First-principles data

Within PBE0, monoclinic Sr3P4 (strontium phosphide) (Cc, monoclinic) is found to have a calculated largest gap near E_F of 2.271 eV and a calculated E_LUMO − E_HOMO of 2.271 eV. Within DFT-LDA, hexagonal manganese telluride (P63/mmc, hexagonal) is found to have a DOS near E_F (about ±0.4 eV) of 1.213 states/eV per atom, a spin polarization ratio near the Fermi energy of -36.25 % and a largest local spin magnetic moment μ_spin of 2.364 μ_B. As measured, MnTe (NiAs type, P63/mmc) has an ordered moment of 5 μB (for Mn).